Calculated properties

r²SCAN+rVV10 predicts that wurtzite ZnO with Mg on 33.3% of the cation sites (stress-free, one quasi-random Zn32Mg16O48 cell, lowest unconstrained path found for polarization reversal in 48 formula units) has an average volume per cation in the transition-state structure of 22.54 Å3, a c/a ratio at the transition state of 1.333 and a theoretical E_gap (at the transition state) of 2.11 eV.

PBEsol on HSE06 geometries predicts that a regular Si-Si bond with added H (charge +1; 1.1 Å into the Si from the interface; nearest its centre are Si at 0.8 Å, H at 1.4 Å and Si at 1.8 Å) in a stack of SiO2 on Si(001) (model 3) (remark: atoms' shifts narrowly missed their lab check; one small model of the interface; the named bond stays whole, and another breaks) has a change in initial-state Si 2p binding energy caused by the defect at one atom 0.8 Å from its centre of 0.65 eV, a change in initial-state Si 2p binding energy caused by the defect at one atom 1.8 Å from its centre of 0.37 eV, a change in initial-state O 1s binding energy caused by the defect at one atom 2.1 Å from its centre of 2.29 eV, a change in initial-state O 1s binding energy caused by the defect at one atom 2.5 Å from its centre of 0.33 eV, a change in initial-state O 1s binding energy caused by the defect at one atom 2.6 Å from its centre of 0.60 eV and a change in initial-state O 1s binding energy caused by the defect at one atom 2.8 Å from its centre of 0.46 eV.

HSE06 (partly with r²SCAN force constants) + T-matrix and Boltzmann transport gives the point defect B_{Hf} in monoclinic hafnium oxide (charge -1, B relaxed off the site, like an interstitial beside a vacancy, no free-carrier scattering, 1e20 defects/cm³, averaged over directions) (remark: the same calculation in r2SCAN missed its lab check on dopants that give free carriers; the defect's scattering is probably a little low; the host's anharmonic force constants fit less well than usual) a LTC at 300 K with the defect modelled solely by changes in interatomic force constants of 9.36 W/mK.

r2SCAN gives a free-standing (111) slab, 0.67 nm thick, of cubic iridium (Ir) (#225) (3 atomic layers, with 7.8 Cl atoms/nm² adsorbed in an ordered layer on the top face) a DOS(E_F) normalised by the number of atoms in the conductor of 1.06 states/(eV atom).

HSE06 predicts that the H_{i}–N_{i} pair in aluminum nitride (AlN) (charge +1, spin 1/2, about C1 symmetry, nucleus: N with 4 Al at 1.85 to 1.90 Å, 2.77 Å from the atom with the most spin) has a nitrogen-14 hyperfine interaction tensor eigenvalue closest to zero of 2.48 MHz, a principal component of A(¹⁴N) with the second-largest magnitude of 2.50 MHz, a largest-magnitude principal component of the nitrogen-14 hyperfine interaction of 6.64 MHz and a core contribution to A_iso(¹⁴N) of -1.18 MHz.

rev-vdW-DF2//r²SCAN+rVV10 gives the reaction O-Hf(NEt2)3* + H2O + H2O → O-Hf(NEt2)2(OH)* + HNEt2 + H2O (co-reactant's ligand exchange; following O-H* + Hf(NEt2)4 → O-Hf(NEt2)3* + HNEt2; the grafted Hf is bonded to one O and one OH of the surface) on hydroxylated α-cristobalite SiO2(101) with 4.9 single silanols per nm² (1.63 nm² cell) (remark: r2SCAN+rVV10 missed its lab check on barriers; a barrierless path may exist; a higher saddle may lie on the way; a lower path may exist) an energy barrier measured from the adsorbed state of 0.47 eV and an E_TS − E(separated reactants) of -0.63 eV.

LC-ωPBE-D3(BJ)/SMD//B3LYP-D4 predicts that Si–Si oxidation by HO2⁻(aq) in silicon modeled as the Si(OH)3-SiH3 cluster (4 further explicit waters, etchant at 1 mol/L, multistep oxidation) (remark: this method missed its lab check) has an effective activation Gibbs energy at 25 °C (maximum rise above the lowest preceding minimum, reactants included) of 69.8 kJ mol⁻¹ and a decadic logarithm of the Eyring–Polanyi rate per bond in s⁻¹ at 25 °C with etchant at 1 mol dm⁻³ of 0.6.

B2GP-PLYP-D3(BJ)//ωB97X-D3(BJ) predicts that the CO + H⁻ channel of DEA to gaseous HCO (remark: not checked against measurements) has a thermochemical reaction threshold ΔE(0 K) of 0.16 eV.

HSE06 ΔSCF on r²SCAN+rVV10 geometries gives a surface O atom (bonded to Ga and In, and to Si of the adsorbate; 0.1 Å below the adsorbate-free surface's top heavy atom) beside intact adsorbed trisilylamine on pristine am-InGaZnO4 surface (coverage 0.86 per nm²) (remark: its lab check passed, but had no case like this; one small patch, and a learned potential made the glass; at best metastable, as a reacted form is lower) an E_B(O 1s) (adsorbate-free surface E_vac = 0, calibrated to one experimental line) of 536.93 eV and an O 1s binding energy shift relative to the substrate peak of 0.88 eV.

optB88-vdW//r²SCAN+rVV10 predicts that bis(cyclopentadienyl)cobalt adsorbed on a full inhibitor layer of bis(dimethylamino)dimethylsilane (bound by SiMe2(NMe2)2 → SiC6H17N2* + ½ H2; 0.7 per nm²) on clean (0001) facet of Co (1.47 nm² cell) (remark: not checked against measurements) has an adsorption energy for molecular (undissociated) adsorption, negative if favorable of -1.19 eV.

r2SCAN predicts that interstitial O in amorphous In-Ga oxide (In:Ga = 2:1) (at a site where it rests at charge 0 as a peroxide ion, with O bonded to Ga at 1.90 Å, In at 2.28 Å, and O bonded to Ga at 1.89 Å, In at 2.48 Å) (remark: a learned potential made the glass; not checked against measurements, and a related check on crystals missed; one site in one model) has a transition level (2-/0) above E_v of 0.82 eV.

rev-vdW-DF2 predicts that SiCl2N(C(CH3)(NCH(CH3)2))(CH(CH3)2)* → SiClN(C(CH3)(NCH(CH3)2))(CH(CH3)2)* + Cl* on the Co/Si-terminated CoSi(100) surface (remark: not checked against measurements) has a Δ_rE for separately adsorbed species of 0.12 eV.

r2SCAN gives an O vacancy in amorphous In-Ga-Zn oxide (In:Ga:Zn = 3:2:1) (mean over O sites bonded to 1 In + 1 Ga + 2 Zn) (remark: a learned potential made the glass; not checked against measurements) an energy relative to the mean O site, charge state +2 of 0.08 eV.

RPBE-D3//r²SCAN+rVV10 gives EtI adsorbed on amorphous Al2O3 with 7.2 OH per nm² (coverage 0.90 per nm², intact) (remark: not checked against measurements; one small patch, and a learned potential made the glass; the surface is metastable, as it has a lower form) an adsorption energy E_ads (negative = exothermic) of -0.67 eV.

rev-vdW-DF2//r²SCAN+rVV10 predicts that AlMe2Cl adsorbed on bare monoclinic ZrO2(-111) (coverage 0.75 per nm², intact) (remark: not checked against measurements; counts from the monomer, though the vapour can be largely dimers) has an adsorption energy E_ads (negative = exothermic) of -2.45 eV.

transition-state theory on PBE0-D3(BJ) gives the gas-phase reaction SeH(NEtMe) → SeH(NHMe) + C2H4 (remark: not checked against measurements) a log10(k∞/s⁻¹) at 200 °C of -15.5, a log10(k∞/s⁻¹) at 300 °C of -10.4 and a log10(k∞/s⁻¹) at 400 °C of -6.8.